First-principles data

tetragonal BaSr₃Pd (I4mm, no. 107), (100) slab, 12.1 Å film by PBEsol -> DOS within ~0.2 eV of EF 0.670 states/eV per atom